DFT results

α-gallium mononitride, Sn-vacancy pair (Sn_Ga–V_Ga), charge 0, spin 1, about Cs symmetry, nucleus: Ga with 4 N at 1.92 to 1.95 Å, 1.93 Å from the atom with the most spin, mean of 2 alike by PBEsol on HSE06 geometries => ⁶⁹Ga nuclear quadrupole coupling eQV_zz/h 7.91 MHz, net spin within the atom's Voronoi cell 0.000 electrons
β-Ga2O3 in C2/m, Cl on O's site next to Zn on Ga's site, charge +1, spin 1/2, on the Ga site with 4 O at a mean 1.84 Å and the O site with 3 Ga at a mean 1.91 Å, about C1 symmetry, nucleus: Ga with 4 O at 1.82 to 1.90 Å, 1.9 Å from the atom with the most spin by DD-PBE0 on HSE06 geometries => ⁶⁹Ga nuclear quadrupole coupling eQV_zz/h 29.6 MHz, net spin within the atom's Voronoi cell -0.004 electrons